First-principles data

m-HfO2, H-H pair (H_i–H_i), net magnetization 1 μB (q = +1), 0 μB (q = 0), metastable geometry for q = 0 | DD-r2SCAN (remark: one charge is never the lowest (negative U); a lower electronic state was found; such values missed their lab check) | Franck-Condon photoionization energy for electron release from charge 0 1.39 eV
monoclinic ZrO2, interstitial H, net magnetization 1 μB (q = 0), 0 μB (q = -1), metastable geometry for q = -1 | HISS (remark: one charge is never the lowest (negative U); a lower electronic state was found; such values missed their lab check) | Franck-Condon photoionization energy for electron release from charge -1 0.88 eV
sinoite (Si2N2O), Si-site vacancy, net magnetization 0 μB (q = -2), 1 μB (q = -3), metastable geometry for q = -3 | DD-r2SCAN (remark: a lower electronic state was found; such values missed their lab check) | Franck-Condon photoionization energy for electron release from charge -3 6.29 eV | vertical transition energy for radiative hole capture, initial charge state -3 1.76 eV
monoclinic ZnGaInO4 (P2/m, no. 10), vacancy-Al pair (V_O–Al_Zn), cation-ordered structure, O site coordinated by 3 In + 1 Zn (mean distance 2.12 Å), total magnetic moment 0 μB for q = +3 and 1 μB for q = +2 | HSE06 (remark: one charge is never the lowest (negative U); the pair isn't bound at some charges; such energies were too low in their lab check) | Franck-Condon photoionization energy for electron release from charge +2 1.48 eV | vertical transition energy for radiative hole capture, initial charge state +2 1.54 eV
beta-Ga2O3 (C2/m, no. 12), interstitial N, M_tot = 1 μ_B at q = +4, M_tot = 0 μ_B at q = +3 | DD-r2SCAN (remark: the same atoms are lower as another defect; the host also self-traps holes; such values missed their lab check) | Franck-Condon photoionization energy for hole release from charge +4 3.33 eV
wurtzite ZnO (P63mc), interstitial N, net spin 2 μB at charge +1 and 1 μB at charge 0 | HSE06 (remark: such energies were too low in their lab check) | Franck-Condon photoionization energy for electron release from charge 0 1.64 eV | vertical transition energy for radiative hole capture, initial charge state 0 0.90 eV
diamond cubic Si (Fd-3m), Sb on Si's site next to interstitial Cl, net spin 0 μB at charge +2 and 1 μB at charge +1 | HSE06 (remark: one charge is never the lowest (negative U); the pair isn't bound at some charges; such energies were too low in their lab check) | Franck-Condon photoionization energy for electron release from charge +1 0.74 eV | vertical transition energy for radiative hole capture, initial charge state +1 0.40 eV
4H-SiC (P63mc), vacancy of C next to a vacancy of C, on the quasi-cubic site of C and the quasi-cubic site of C, net spin 1 μB at charge -1 and 0 μB at charge -2 | HISS (remark: such values missed their lab check) | Franck-Condon photoionization energy for electron release from charge -2 0.98 eV | vertical transition energy for radiative hole capture, initial charge state -2 2.70 eV
diamond-cubic Ge (Fd-3m), Os on Ge's site, net spin 0 μB at charge 0 and 1 μB at charge -1 | HSE06 (remark: such energies were too low in their lab check) | Franck-Condon photoionization energy for electron release from charge -1 0.12 eV | vertical transition energy for radiative hole capture, initial charge state -1 0.67 eV
wurtzite GaN (P63mc), Pd on Ga's site, net spin 2 μB at charge -1 and 1 μB at charge -2 | DD-r2SCAN (remark: such values missed their lab check) | Franck-Condon photoionization energy for electron release from charge -2 0.99 eV | vertical transition energy for radiative hole capture, initial charge state -2 2.70 eV
monoclinic ZrHfO4 (Pc, no. 7), Pt-for-Hf substitution, net magnetization 0 μB (q = -2), 1 μB (q = -3), metastable geometry for q = -2 | HSE06 (remark: it has rearranged away from the named sites; one charge is never the lowest (negative U); such energies were too low in their lab check) | Franck-Condon photoionization energy for electron release from charge -3 3.26 eV
ZB GaAs, As-site vacancy, M_tot = 1 μ_B at q = 0, M_tot = 0 μ_B at q = -1 | HSE06 (remark: one charge is never the lowest (negative U); such energies were too low in their lab check) | Franck-Condon photoionization energy for electron release from charge -1 1.13 eV | vertical transition energy for radiative hole capture, initial charge state -1 0.22 eV
bixbyite In2O3, Mo-for-In substitution, 6-fold O-coordinated In site, mean distance 2.19 Å, total magnetic moment 1 μB for q = +2 and 2 μB for q = +1, metastable configuration for q = +2 | r2SCAN (remark: such energies were too low in their lab check) | Franck-Condon photoionization energy for electron release from charge +1 0.86 eV
β-Si3N4, interstitial Fe, net magnetization 3 μB (q = -1), 2 μB (q = -2), metastable geometry for q = -1 | r2SCAN (remark: a lower electronic state was found; such energies were too low in their lab check) | Franck-Condon photoionization energy for electron release from charge -2 2.76 eV | vertical transition energy for radiative hole capture, initial charge state -2 2.23 eV
tetragonal HfSiO4 (I41/amd, no. 141), P-for-Si substitution, M_tot = 1 μ_B at q = -2, M_tot = 0 μ_B at q = -3 | r2SCAN (remark: one charge is never the lowest (negative U); it has rearranged away from the named sites; such energies were too low in their lab check) | Franck-Condon photoionization energy for electron release from charge -3 3.05 eV | vertical transition energy for radiative hole capture, initial charge state -3 2.94 eV
quartz (SiO2) (P3221, no. 154), H-As pair (H_i–As_Si), M_tot = 0 μ_B at q = 0, M_tot = 1 μ_B at q = -1 | HSE06 (remark: it has rearranged away from the named sites; one charge is never the lowest (negative U); such energies were too low in their lab check) | Franck-Condon photoionization energy for electron release from charge -1 3.47 eV | vertical transition energy for radiative hole capture, initial charge state -1 4.35 eV
cubic Y2O3 (Ia-3, no. 206), O-site vacancy, M_tot = 0 μ_B at q = 0, M_tot = 1 μ_B at q = -1 | HISS (remark: such values missed their lab check) | Franck-Condon photoionization energy for electron release from charge -1 1.19 eV
CuAu-I ordered GaInAs2 (P-4m2, no. 115), Nb-for-Ga substitution, M_tot = 1 μ_B at q = +1, M_tot = 2 μ_B at q = 0 | r2SCAN (remark: such energies were too low in their lab check) | Franck-Condon photoionization energy for electron release from charge 0 0.11 eV | vertical transition energy for radiative hole capture, initial charge state 0 0.19 eV
α-Al2O3 (R-3c), interstitial C, net spin 0 μB at charge +4 and 1 μB at charge +3, in a metastable form at charge +3 | DD-r2SCAN (remark: the same atoms are lower as another defect; an unsure charge correction; such values missed their lab check) | Franck-Condon photoionization energy for electron release from charge +3 5.30 eV | vertical transition energy for radiative hole capture, initial charge state +3 4.85 eV